{"formula": "HgAu2SiS4", "case": "nanosheet", "xc": "HSE06@PBE", "ionisation energy [eV]": 6.04}
{"formula": "SnGe7Si4", "sg": "Cm", "case": "-2.25% biaxial strain in the (010) plane", "xc": "GFN1-xTB (tight binding)", "energy relative to the unstrained structure [meV atom⁻¹]": 10.30, "half-trace of the in-plane stress tensor (compression negative) [GPa]": -2.966}
{"formula": "NaLaAsI", "sg": "P4/mmm", "xc": "DFT-r2SCAN", "CBM effective mass [mₑ]": 0.20}
{"formula": "ordered Hg0.5Zn0.5S", "sg": "R3m", "xc": "DFT-PBEsol", "unit-cell parameter a [Å]": 3.956, "cell parameter along the c axis [Å]": 19.66, "density [g/cm^3]": 6.170, "mean NN distance [Å]": 2.376, "minimum first-shell distance around Zn [Å]": 2.306, "distance from zinc to the furthest atom in its first coordination sphere [Å]": 2.384}
{"formula": "magnesiochromite (MgCr2O4)", "case": "-0.8% [111] uniaxial strain", "xc": "DFT-PBEsol", "remark": "not the ground state", "magnetic moment per atom [μ_B/atom]": 0.86}
{"formula": "PbZnSnSe4", "sg": "I-4", "case": "uniaxial ε_[001] = +2%, ε⊥ = 0", "xc": "HSE06@PBE", "calculated minimum direct band gap [eV]": 1.798}
{"formula": "RbVCl3", "sg": "P63/mmc", "case": "+2.25% biaxial strain in the (0001) plane", "xc": "DFT-PBE", "magnetic moment per atom [μ_B/atom]": 0.60}
{"formula": "VHfTaC3", "sg": "P-3m1", "xc": "rVV10", "remark": "doubtful: it includes the strain energy of another functional's geometry", "enthalpy of formation [eV/atom]": -0.62}
{"formula": "Pd3Ir", "sg": "Pm-3m", "xc": "DFT-PBE", "electronic density of states near the Fermi level (within about 0.2 eV) [states/eV per atom]": 1.476, "G_Hill [GPa]": 84.18, "aggregate Young's modulus Y (VRH) [GPa]": 223.0, "elastic stiffness constant C11 [GPa]": 285.9, "elastic stiffness constant C12 [GPa]": 175.3, "elastic stiffness constant C44 [GPa]": 111.6}
{"formula": "NaNdS2", "sg": "R-3m", "xc": "DFT-PBE", "lowest zone-centre optic mode frequency (negative when imaginary) [cm-1]": 108.8}
{"formula": "Al3PAs2", "sg": "Imm2", "xc": "DFT-PBEsol", "calculated band gap Eg [eV]": 1.31}
{"formula": "Ti2N2O", "sg": "Cmc21", "case": "(010) plane strained biaxially by +0.75%", "xc": "SevenNet-l3i5 (machine-learned potential)", "energy relative to the unstrained structure [meV atom⁻¹]": 0.755, "half-trace of the in-plane stress tensor (compression negative) [GPa]": 0.994}
{"formula": "Al2TaVO8", "sg": "Cm", "xc": "PET-OMat-S (machine-learned potential)", "G_Hill [GPa]": 75.33, "aggregate Young's modulus Y (VRH) [GPa]": 196.5, "VRH Poisson's ratio": 0.304, "longitudinal sound velocity vl (polycrystalline) [km/s]": 7.363, "polycrystalline transverse sound velocity [km/s]": 3.908, "Debye characteristic temperature from elastic data [K]": 574.2}
{"formula": "TaAs", "sg": "I41md", "case": "-0.5% biaxial strain in the (001) plane", "xc": "DFT-PBEsol", "energy relative to the unstrained structure [meV atom⁻¹]": 0.811, "half-trace of the in-plane stress tensor (compression negative) [GPa]": -1.580}
{"formula": "Al2PAs", "sg": "P3m1", "case": "+3% uniaxial strain along [0001], other dimensions held", "xc": "HSE06@PBE", "calculated band gap Eg [eV]": 1.84}
{"formula": "ordered Sn0.25Ge0.25Si0.5O2", "sg": "P321", "case": "P321-ordered, unlike-pair fraction 0%", "xc": "rigid-ion Morse (force field)", "cell volume per atom [Å3/atom]": 19.2}